First-principles data

## reduced-density amorphous InGaZnO4 (ρ = 5.24 g cm⁻³), O atom (bonded to 1 In, 2 Ga and 1 Zn; 2.99 Å from the defect) at interstitial H (charge +1; as a hydroxyl; nearest metals Ga at 2.4 Å, Ga at 2.6 Å, In at 2.8 Å, In at 3.1 Å and Zn at 3.3 Å)
LAK on r²SCAN geometries results
remark: such values missed their lab check; a learned potential made the glass; includes a lasting rearrangement of the glass
quadrupole coupling C_Q of ¹⁷O: -2.08 MHz

## neutral aqueous hydrolysis of SiH2(GeH3)–GeH3 (a cluster mimicking SiGe) at the Si–Ge bond, no additional explicit waters, 1 M etchant, direct pathway without adduct formation
ωB97M-V/C-PCM//B3LYP-D4 results
remark: this method missed its lab check; the change with temperature is unreliable; ωB97M-V's barriers for Ge and SiGe are far above those from measured etch rates
log10 of the Eyring rate per bond in s⁻¹ (80 °C, in pure water): -12.0
log10 of the Eyring rate per bond in s⁻¹ (160 °C, in pure water): -8.1

## N2(ads) → 2 N(ads) on Rh(100)
harmonic transition-state theory on rev-vdW-DF2 results
remark: this method missed its lab check on barriers
log10 of the forward rate constant in s⁻¹ (200 °C): -1.2
log10 of the forward rate constant in s⁻¹ (300 °C): 1.3
log10 of the forward rate constant in s⁻¹ (400 °C): 3.0
log10 of the backward rate constant in s⁻¹ (300 °C, per site at unit coverages): -3.4
log10 of the reaction probability per collision from the gas (300 °C): -9.1

## bare (-111) surface of monoclinic HfO2, surface O atom (bonded to 3 Hf, and to Ga of the adsorbate; 0.3 Å below the adsorbate-free surface's top heavy atom) beside the adsorbed product of the step GaEt3 → GaEt2* + Et*, adsorption density 0.76 nm⁻²
r²SCAN ΔSCF on r²SCAN+rVV10 geometries results
remark: its lab check passed, but had no case like this; the product may have lower forms
core-level O 1s binding energy (from the vacuum level of the adsorbate-free surface, calibrated to one measured line): 535.49 eV
core-level O 1s binding-energy shift (relative to the substrate's own line): 0.00 eV
initial-state part of the O 1s shift (relative to the substrate's own line): 0.01 eV
final-state (screening) part of the O 1s shift (relative to the substrate's own line): -0.01 eV

## polar orthorhombic Hf0.5Zr0.5O2 (space group Pca2_1) with 12.5% of the cations replaced by Sc and 6.25% by Mo, no applied stress, one quasirandom Hf13Zr13Sc4Mo2O64 supercell, single-domain homogeneous reversal by way of the T phase (P4_2/nmc)
PBEsol results
remark: not checked against measurements
switching barrier: 35.7 meV per formula unit
energy of the reversed state relative to the start, with the dopants left in place: 3.6 meV per formula unit
spontaneous polarization (half the charge switched along c): 50.4 μC/cm²

## the aqueous cleavage of the Si-N bond of Si(NHSiH3)F2-NHSiH3 (a cluster model of silicon nitride) by F⁻ with NH4⁺, 3 further explicit waters, etchant at 1 mol/L, its parts already together, associative path
PBE0-D3(BJ)/SMD//B3LYP-D4 results
remark: this method missed its lab check
Gibbs energy of the third intermediate relative to the separated reactants (adduct, 25 °C): 31.7 kJ/mol
Gibbs energy of the fourth transition state relative to the separated reactants (Si-N breaks, 25 °C): 44.8 kJ/mol
Gibbs energy of the product complex relative to the separated reactants (25 °C): -30.0 kJ/mol

## substitutional carbon (C_O) near the interface in an amorphous Al2O3-on-InGaZn4O7 stack, both layers amorphous, 6.6 Å into the a-InGaZn4O7 from interface 1
TASK results
remark: one site in one model; shallow levels aren't counted; a nearby site is lower; a lower state of another sort isn't counted; includes a wider rearrangement of the stack
stable charge with the Fermi level at the VBM of amorphous InGaZn4O7: 6 e
stable charge with the Fermi level at the CBM of amorphous InGaZn4O7: -2 e

## V_O–H complex near the a-La2O3/a-SiO2 interface, 0.5 Å into the a-La2O3 from interface 1
r2SCAN results
remark: one site in one model; the defect moves or rebonds away from this site; a lower state of another sort isn't counted; a lower structure may be missing; the passivant doesn't stay bonded at the defect; a nearby site is lower; includes a wider rearrangement of the stack; an unsure charge correction; not checked against measurements
binding energy (positive if bound) relative to interstitial H 3.5 Å into the amorphous SiO2 (Fermi level at the VBM of amorphous La2O3): 0.76 eV

## aqueous oxidation of the Si-H bond of SiH2(CH3)-H (a cluster model of hydrogen-rich SiC or SiCO) by HO2⁻, reactants plus 3 explicit H2O, etchant conc. 1 M, multistep oxidative route
PBE0-D3(BJ)/SMD//B3LYP-D4 results
remark: this method missed its lab check
Gibbs energy of the reactant complex relative to the separated reactants (25 °C): 18.6 kJ/mol
Gibbs energy of the first transition state relative to the separated reactants (Si-O forms, 25 °C): 41.2 kJ/mol
Gibbs energy of the intermediate relative to the separated reactants (adduct, 25 °C): 33.8 kJ/mol
Gibbs energy of the second transition state relative to the separated reactants (H-O forms, Si-H breaks, O-O breaks and H transfer, 25 °C): 74.1 kJ/mol
Gibbs energy of the product complex relative to the separated reactants (25 °C): -422.3 kJ/mol

## La at the Σ5 (210)/[001] symmetric tilt GB in body-centred cubic Mo, Γ = 1/0.89 atoms/nm²
RPBE results
remark: the same calculation in r2SCAN missed its lab check
segregation energy from a substitutional site in bulk Mo (negative if bound) (most stable site): -1.97 eV

## a-La2Si2O7, reaction La-O + H2S → La-SH + H-O of one molecule with one La-O bond, single representative site, r(La–O) = 2.43 Å, 6 O on the attacked La, 1 Si + 2 La on the leaving O, angles to the bond 116°/136°
PBE0-D3(BJ) on r²SCAN+rVV10 geometries results
remark: a learned potential made the glass
computed gap of the cell at Γ (before the molecule comes): 6.96 eV
computed gap of the cell at Γ (with the molecule beside it, before it reacts): 6.83 eV

## Ir(111) with a (2×2) O adlayer at quarter-monolayer coverage in fcc hollows, band of the bend of CH bonded to two C and Ru (mixed with the twist of CH2 bonded to two C; C-C stretch of CH bonded to two C and Ru; the 3rd highest in wavenumber of 6 such; 5 modes per cell) at the reacting site after the step Ru(EtCp)2 → C14H17Ru* + H* (Ru(EtCp)2 dissociates at a C-H bond of an ethyl's CH3), 1.0 nm² surface cell
rev-vdW-DF2 results
remark: not checked against measurements; the product may have lower forms
infrared intensity (per cell, field normal to the surface): 0.6 km/mol

## (101) face of α-cristobalite (SiO2) bearing 4.9 single silanols (≡Si–OH) per square nanometre, reaction O-AlCl2* + H2O2 → O-AlCl(OOH)* + HCl (co-reactant's ligand exchange; following O-H* + AlCl3 → O-AlCl2* + HCl; the grafted Al is bonded to one O and one OH of the surface), cell area 1.63 nm²
transition-state theory on HSE06-D3(BJ)//r²SCAN+rVV10 results
remark: r2SCAN+rVV10 missed its lab check on barriers; a higher saddle may lie on the way
log10 of the rate constant of crossing the barrier in s⁻¹ (from the adsorbed state, 400 °C): 2.9

## Al3Sc intermetallic (Pm-3m), Ge_Sc at the (111) APB, displacement vector 1/2[1-10], relative to its bulk site
PBEsol on rescaled r²SCAN geometries (VASP) results
remark: not checked against measurements; the reference site may not be converged
site energy (1.2 Å from the fault's middle, beside 11 Al and 1 Sc): -0.958 eV
site energy (3.5 Å from the fault's middle, beside 12 Al): -0.325 eV

## first transition state in the aqueous cleavage of the Si-O bond of Si(CH2CH2CF3)(CH3)2-OSiH3 (a cluster model of a silylated oxide or low-k film) by F⁻, 3 further explicit waters, etchant at 1 mol/L, associative path; at this point: Si-F forms
B3LYP-D4/C-PCM results
Si-O distance (bond to the leaving group): 1.754 Å
magnitude of the imaginary frequency: 107 cm-1
Si-F distance (forming bond): 2.303 Å
angle between the forming bond and the bond to the leaving group: 172 degrees

## H3PO4-promoted aqueous Ge-Ge hydrolysis in germanium modeled as the Ge(GeH3)2(OH)-GeH3 cluster, 3 additional explicit water molecules, 1 M etchant, direct pathway without adduct formation
LC-ωPBE-D3(BJ)/SMD//B3LYP-D4 results
remark: this method missed its lab check; in ωB97M-V/SMD it lies below a neighboring minimum, so is no barrier from that side
Gibbs energy of the second transition state relative to the separated reactants (3 H transfers, 25 °C): 147.8 kJ/mol